Computed values

KCl<sub>2</sub> (No. 12), (010) surface plane, film thickness 10.8 Å by HSE12 => theoretical VBM–CBM gap 3.85 eV
Ba<sub>2</sub>P (No. 227) by DFT (r2SCAN) => V/N 50.0 Å³ per atom